Computed values

- Ag2 Ge1 Mg1 Te4 (I4̄2m, #121), element: Te: r2SCAN, initial state alone mean initial-state Te 3d5/2 core-level binding energy 571.75 eV, range of initial-state Te 3d5/2 binding energies across sites 0.00 eV